Computed values

Task: estimate the r²SCAN result for tetragonal CuPd$_2$F$_6$ (copper palladium fluoride) (P4$_2$/mnm, #136).
Answer: NN Cu–F separation 1.92 Å and NN Pd–F separation 2.12 Å